DFT results

Formula	Case	Method	Remark	Interatomic distance between bonded F and Al atoms [Å]
AlN (0001) face with adsorbed fluorine (F/top-layer Al atomic ratio = 0.75)	surface F atom (bonded to Al; level with the adsorbate-free surface's top heavy atom; one of 2 alike) beside reacted SiH2Cl2 (split into ClH2Si (on Al and F) and Cl (on Al)), coverage 1.00 per nm²	r2SCAN+rVV10	the slab has an unscreened polarization field; other products may be lower	1.65